Calculated properties

- Y2CF2 (P-3m1, trigonal): LMBJ calculated band gap 2.13 eV
- HgSbTe2 (Amm2): PBEsol density of states within about 0.2 eV of the Fermi level 0.416 states/eV per atom, mean Fermi velocity 8.116 10⁵ m/s
- Ag2NiSn (P4/nmm, tetragonal): PET-OMat-S (machine-learned potential) elastic constant C44 35.81 GPa, Poisson's ratio (Hill average) 0.407, longitudinal speed of sound in a polycrystal 3.459 km/s, transverse speed of sound in a polycrystal 1.370 km/s, elastic Debye temperature 179.4 K
- C2F6S (P2_1/m, monoclinic): G0W0+BSE binding energy of the lowest direct exciton 3.818 eV, energy of the lowest bright exciton 5.504 eV, refractive index at 589 nm with excitons 1.445
- Pd3In4 (C2/m, monoclinic), fixed Au3In4 cell: PBEsol mean distance to the nearest neighbour 2.770 Å, mean distance from the Pd site to its 8 nearest neighbours 2.825 Å
- LuGaB2O6 (R-3, rhombohedral), ε_biax = -1.5% in the (0001) plane: r2SCAN electron effective mass 0.59 m_e
- Sn4Ge4SeSTe6 (Pm): HSE06 shortest distance from Sn to its first shell of neighbours 2.701 Å, longest distance from Sn to its first shell of neighbours 3.415 Å
- Lu3NbO7 (Pnma, orthorhombic): MACE-MPA-0+D3(BJ) (machine-learned potential) volume 12.7 Å³/atom